compound  case  theory  remark  mean reaction energy (from zero up to this coverage) [eV]  mean reaction energy (from 7.7 per nm² up to this coverage) [eV]
rearranged form of bare C54-TiSi2(001), after adsorbing 11.5 Cl per nm²  reaction 1/2 Cl2(g) → Cl(surface), 1.57 nm^2 surface supercell  r2SCAN+rVV10  not checked against measurements; a rebuilt layer, which a real surface needn't reach  -2.24  -1.81